DFT results

r2SCAN molecular dynamics run on IGZO, recoiling O atom, layered, Ga/Zn-ordered structure, axes b < a < c, bonded to 3 In and 1 Zn, 182-atom cell at 0 K, kicked along [-0.12 -1 0.98], 48° from pointing at a bonded neighbour, on a line that passes 0.6 Å from the Ga atom 4.5 Å ahead, one trajectory after a recoil of 15.7 eV (remark: may be off, as a trajectory didn't conserve energy well) finished: kinetic energy of the struck atom (at 314.39 fs) = 0.16 eV, kinetic energy of the struck atom (at 468.13 fs) = 0.13 eV